First-principles data

When an In atom (bonded to 6 O; 3.83 Å from the defect) at an O vacancy (charge +2; the missing O was bonded to 1 In, 1 Ga and 2 Zn; nearest metals In at 2.3 Å, Zn at 2.4 Å, Zn at 2.5 Å, Ga at 2.8 Å and Zn at 3.4 Å) in low-density amorphous InGaZnO₄ (5.24 g/cm³) is calculated with r²SCAN (remark: such values missed their lab check, which had only other elements; a learned potential made the glass), the ¹¹⁵In quadrupole coupling C_Q (eQV_zz/h) is -286 MHz and the asymmetry parameter of the nuclear quadrupole interaction is 0.71. We ran r2SCAN+rVV10 on the reaction O-[C3H9Si]* + HfCl4 → O-HfCl3* + [C3H9Si]Cl at a full inhibitor layer of (dimethylamino)trimethylsilane (bound by SiMe3(NMe2) + H* → SiC3H9* + C2H7N; 3.0 per nm²) on hydroxylated m-ZrO₂(1̄11) with 4.5 bridging OH/nm² (A = 1.33 nm² per cell) (remark: not checked against measurements; the top may be a constrained point on the way into the layer) and found that its TS energy relative to separated reactants is 0.47 eV. When N-doped amorphous Ga-Zn-O (one N_O, Ga:Zn = 5:1) (at an O site with original Ga–O bond lengths of 1.81, 1.87 and 1.96 Å) is calculated with DD-PBE0 (remark: a learned potential made the glass; not checked against measurements, and a related check on crystals missed; a single hole may be bound too weakly; one site in one model), the U_eff is 0.15 eV. When the transition-state structure for O diffusing into the Ru(0001) slab (O at 1.7 at./nm², between its strongest binding sites on the surface and within 2.15 Å below it) is calculated with rev-vdW-DF2, the vertical offset of O above the highest atoms of the clean substrate is -0.73 Å, the d_min(O–Ru) is 1.88 Å and the Bader effective charge of O is -0.90 e. When O⁻ formation from gas-phase BO by electron attachment with loss of atomic B is calculated with PBE0-D3(BJ)//ωB97X-D3(BJ) (remark: not checked against measurements), the thermochemical threshold at 0 K is 6.96 eV. When the band of the C-C stretch of CH bonded to two C and Hf (mixed with the skeletal bend at Hf bonded to five C and three N; the lower in wavenumber of 2 such; one mode per cell) at the reacting site after the step N-H* + HfCp(NMe2)3 → N-Hf(C5H5)(NMe2)2* + HNMe2 on β-phase Si₃N₄ (0001) surface with areal densities of 6.0 NH₂/nm² and 6.0 NH/nm² (in-plane cell area of 1.5 nm²) is calculated with r2SCAN+rVV10 (remark: such values missed their lab check in r2SCAN+rVV10; the product may have lower forms), the harmonic frequency is 1152 cm⁻¹ and the harmonic frequency with H replaced by D is 1093 cm⁻¹. When SrAg₂Si₂ (space group I4/mmm, tetragonal) is calculated with r2SCAN+SOC (remark: not checked against measurements), the electron-phonon coupling parameter is 0.259, the λtr along the a axis is 0.274, the c-axis transport electron–phonon coupling constant is 0.251 and the logarithmic average phonon frequency ω_log is 18.3 meV. We ran HSE06+rVV10 on r2SCAN+rVV10 geometries on single Pd atom on freestanding monolayer 1H-MoSe₂ with one Mo and its six coordinating Se atoms removed (remark: not checked against measurements; the empty opening is metastable; leaving the opening costs more) and found that its energy barrier for passing through the monolayer from the landing site is 0.94 eV. When the surface reaction CH₂CH(ads) + O(ads) → CH₂C(ads) + OH(ads) on Mo(111) is calculated with rev-vdW-DF2 (remark: not checked against measurements), the energy change of the surface reaction, each species adsorbed on its own is 0.14 eV. We ran PBEsol on r2SCAN geometries on Mn on Al's site at the intrinsic stacking fault on (111) in AlP (aluminum phosphide) (space group F4̄3m, cubic) (q = -1) (remark: not checked against measurements) and found that its dopant segregation energy at the site closest to the fault plane, taken from the side of the polar fault with the lower dopant energy, negative values meaning segregation is favored is 0.036 eV and its minimum segregation energy over sites near the planar fault, for the side of the polar fault on which the defect has the lower energy, negative if bound to the fault is -0.006 eV. We ran PBEsol ΔSCF on r2SCAN+rVV10 geometries on a Cl atom (bonded to Ti; Cl-Ti 2.24 Å) of intact adsorbed TiCl4 on adsorbate-free CoSi₂(111) cut to expose an intact Si-Co-Si sandwich layer (coverage 0.91 × 10¹⁴ cm⁻²) (remark: not checked against measurements; at best metastable, as a reacted form is lower) and found that its Cl 2p3/2 binding energy shift relative to Cl bonded to Ti in gas-phase TiCl₄ (work function of the adsorbate-free surface added) is -2.86 eV. When a regular O atom near the interface of amorphous HfO2 on amorphous InGa3Zn2O8 (5.5 Å into the amorphous HfO2 from interface 2, total charge +1, reaction: O-H → H on another O, sought towards the channel's middle) is calculated with HSE (remark: one path at one site in one model; not checked against measurements), the Ea (forward) is 0.03 eV, the back-reaction barrier, Eb,rev is 0.70 eV and the energy difference between final and initial states, E_f − Ei is -0.67 eV.